Cu2 La2 O5 [Pbam] was studied in PBEsol+U, where its strongest infrared line wavenumber equals 602 cm⁻¹, its intensity of the strongest IR band equals 814 km/mol, its total IR intensity equals 6806 km/mol and its ωLO,max equals 645 cm⁻¹.

Within r2SCAN+rVV10 and r2SCAN, Ag1 Ga1 Te2 [P21/c] is found to have a strongest infrared line wavenumber of 221 cm⁻¹, an intensity of the strongest IR band of 155 km/mol, a total IR intensity of 465 km/mol and an ωLO,max of 235 cm⁻¹.

La2 O6 Sc1 V1 [P21/c] was studied in r2SCAN+U and HSE06, where its strongest infrared line wavenumber equals 335 cm⁻¹, its intensity of the strongest IR band equals 1445 km/mol, its total IR intensity equals 10925 km/mol and its ωLO,max equals 689 cm⁻¹.

Within r2SCAN+U and HSE06, betaII-Li2FeSiO4 is found to have a strongest infrared line wavenumber of 873 cm⁻¹, an intensity of the strongest IR band of 943 km/mol, a total IR intensity of 4627 km/mol and an ωLO,max of 1005 cm⁻¹.

Ba1 Bi1 O6 Sb1 Sr1 [P-1] was studied in r2SCAN, where its strongest infrared line wavenumber equals 313 cm⁻¹, its intensity of the strongest IR band equals 888 km/mol, its total IR intensity equals 10318 km/mol and its ωLO,max equals 659 cm⁻¹.

Within r2SCAN, fergusonite LaNbO4 is found to have a strongest infrared line wavenumber of 596 cm⁻¹, an intensity of the strongest IR band of 1719 km/mol, a total IR intensity of 6780 km/mol and an ωLO,max of 827 cm⁻¹.

Al1 Cu1 P2 S6 [R3] was studied in r2SCAN+rVV10 and r2SCAN, where its strongest infrared line wavenumber equals 311 cm⁻¹, its intensity of the strongest IR band equals 896 km/mol, its total IR intensity equals 3238 km/mol and its ωLO,max equals 591 cm⁻¹.

CaTi2O4-type MgCr2O4 was studied in r2SCAN+U and HSE06, where its strongest infrared line wavenumber equals 452 cm⁻¹, its intensity of the strongest IR band equals 1966 km/mol, its total IR intensity equals 5674 km/mol and its ωLO,max equals 754 cm⁻¹.

Within r2SCAN+U and HSE06, CrSnVO6 [P42nm] is found to have a strongest infrared line wavenumber of 255 cm⁻¹, an intensity of the strongest IR band of 3403 km/mol, a total IR intensity of 15392 km/mol and an ωLO,max of 781 cm⁻¹.

SrMo(BO3)2 [R-3] was studied in r2SCAN+U and HSE06, where its strongest infrared line wavenumber equals 1200 cm⁻¹, its intensity of the strongest IR band equals 7380 km/mol, its total IR intensity equals 11234 km/mol and its ωLO,max equals 1381 cm⁻¹.

As1 Cu1 O6 Sb1 [C2/c] was studied in r2SCAN and HSE06, where its strongest infrared line wavenumber equals 552 cm⁻¹, its intensity of the strongest IR band equals 1273 km/mol, its total IR intensity equals 6088 km/mol and its ωLO,max equals 752 cm⁻¹.

InAl3As4 [P-43m] was studied in r2SCAN, where its strongest infrared line wavenumber equals 346 cm⁻¹, its intensity of the strongest IR band equals 1960 km/mol, its total IR intensity equals 2528 km/mol and its ωLO,max equals 382 cm⁻¹.

Al1 Ga3 N4 [Pm] was studied in r2SCAN, where its strongest infrared line wavenumber equals 557 cm⁻¹, its intensity of the strongest IR band equals 1911 km/mol, its total IR intensity equals 7476 km/mol and its ωLO,max equals 798 cm⁻¹.

Ba3 O9 Ti1 W1 Zn1 [P63mc] was studied in r2SCAN, where its strongest infrared line wavenumber equals 652 cm⁻¹, its intensity of the strongest IR band equals 3613 km/mol, its total IR intensity equals 13986 km/mol and its ωLO,max equals 827 cm⁻¹.

Within r2SCAN+rVV10 and r2SCAN, F2 N1 P1 [Cmc21] is found to have a strongest infrared line wavenumber of 1303 cm⁻¹, an intensity of the strongest IR band of 1296 km/mol, a total IR intensity of 2703 km/mol and an ωLO,max of 1482 cm⁻¹.

Within r2SCAN+rVV10 and r2SCAN, S2 Se3 Sr6 Te1 [C2/m] is found to have a strongest infrared line wavenumber of 167 cm⁻¹, an intensity of the strongest IR band of 427 km/mol, a total IR intensity of 2936 km/mol and an ωLO,max of 245 cm⁻¹.

BiTiSbO6 [P312] was studied in r2SCAN, where its strongest infrared line wavenumber equals 291 cm⁻¹, its intensity of the strongest IR band equals 2067 km/mol, its total IR intensity equals 12334 km/mol and its ωLO,max equals 706 cm⁻¹.

Al1 Ga1 N2 [P3m1] was studied in r2SCAN, where its strongest infrared line wavenumber equals 647 cm⁻¹, its intensity of the strongest IR band equals 1389 km/mol, its total IR intensity equals 3900 km/mol and its ωLO,max equals 835 cm⁻¹.

Within r2SCAN, NdMoBO6 [P21/c] is found to have a strongest infrared line wavenumber of 1383 cm⁻¹, an intensity of the strongest IR band of 1382 km/mol, a total IR intensity of 8670 km/mol and an ωLO,max of 1451 cm⁻¹.

F1 Gd1 O4 S1 [Pnma] was studied in r2SCAN and HSE06, where its strongest infrared line wavenumber equals 1000 cm⁻¹, its intensity of the strongest IR band equals 1222 km/mol, its total IR intensity equals 4972 km/mol and its ωLO,max equals 1283 cm⁻¹.

Within r2SCAN+U and HSE06, Fe1 O24 P6 Ti4 [P-1] is found to have a strongest infrared line wavenumber of 947 cm⁻¹, an intensity of the strongest IR band of 6296 km/mol, a total IR intensity of 53249 km/mol and an ωLO,max of 1291 cm⁻¹.

Within r2SCAN, Al3 Li1 N4 Sr1 [P-1] is found to have a strongest infrared line wavenumber of 689 cm⁻¹, an intensity of the strongest IR band of 1313 km/mol, a total IR intensity of 8895 km/mol and an ωLO,max of 871 cm⁻¹.

Within r2SCAN, B4 Ca1 F2 O6 [P-1] is found to have a strongest infrared line wavenumber of 1115 cm⁻¹, an intensity of the strongest IR band of 2201 km/mol, a total IR intensity of 10499 km/mol and an ωLO,max of 1529 cm⁻¹.

Within r2SCAN, O9 Sc2 Te3 [P21/c] is found to have a strongest infrared line wavenumber of 633 cm⁻¹, an intensity of the strongest IR band of 1790 km/mol, a total IR intensity of 12771 km/mol and an ωLO,max of 836 cm⁻¹.

Within r2SCAN+U and HSE06, H1 K1 Mn2 O9 P2 [P21/m] is found to have a strongest infrared line wavenumber of 3572 cm⁻¹, an intensity of the strongest IR band of 1700 km/mol, a total IR intensity of 13536 km/mol and an ωLO,max of 3594 cm⁻¹.

Within r2SCAN+rVV10 and r2SCAN, Ba2 Ca2 O1 P2 [I4/mmm] is found to have a strongest infrared line wavenumber of 169 cm⁻¹, an intensity of the strongest IR band of 2251 km/mol, a total IR intensity of 4990 km/mol and an ωLO,max of 411 cm⁻¹.

Cd2 Hg1 S1 Se2 [Cmc21] was studied in r2SCAN+rVV10 and r2SCAN, where its strongest infrared line wavenumber equals 165 cm⁻¹, its intensity of the strongest IR band equals 246 km/mol, its total IR intensity equals 1369 km/mol and its ωLO,max equals 290 cm⁻¹.

MgV5O12 [P1] was studied in r2SCAN+U and HSE06, where its strongest infrared line wavenumber equals 667 cm⁻¹, its intensity of the strongest IR band equals 5801 km/mol, its total IR intensity equals 22989 km/mol and its ωLO,max equals 1041 cm⁻¹.

Within r2SCAN, O3 Sb1 Sc1 [R3m] is found to have a strongest infrared line wavenumber of 523 cm⁻¹, an intensity of the strongest IR band of 2187 km/mol, a total IR intensity of 4769 km/mol and an ωLO,max of 705 cm⁻¹.

AgC12N2H8Cl [C2] was studied in r2SCAN+rVV10 and r2SCAN, where its strongest infrared line wavenumber equals 867 cm⁻¹, its intensity of the strongest IR band equals 191 km/mol, its total IR intensity equals 1296 km/mol and its ωLO,max equals 3163 cm⁻¹.

Ba1 Bi2 Mn2 [I4/mmm] was studied in r2SCAN+rVV10 and HSE06, where its strongest infrared line wavenumber equals 157 cm⁻¹, its intensity of the strongest IR band equals 282 km/mol, its total IR intensity equals 612 km/mol and its ωLO,max equals 189 cm⁻¹.

Within r2SCAN+rVV10 and r2SCAN, Cs1 Na1 S1 [P4/nmm] is found to have a strongest infrared line wavenumber of 198 cm⁻¹, an intensity of the strongest IR band of 345 km/mol, a total IR intensity of 580 km/mol and an ωLO,max of 269 cm⁻¹.